formula & space group & case & functional & remark & result \\
\hline
(010)-oriented BaAg5Zn2 surface & Immm & d_slab = 11.4 Å & mBEEF & - & N(E) within ~0.2 eV of E_F 0.381 states/eV per atom \\
ScBr2I & C2/m & - & PET-OMat-S+D3(BJ) (machine-learned potential) & without LO-TO splitting & maximum zone-center phonon frequency (no LO-TO splitting) 280 cm⁻¹ \\
(110)-oriented Ga3As2Sb surface & Cmc21 & d_slab = 4.0 Å & r2SCAN & - & surface energy γ 0.47 J/m² \\
Mg3Hf2 & R-3m & neutral Mg interstitial, 35-atom cell & r2SCAN & - & maximum atomic displacement in the host lattice 0.684 Å \\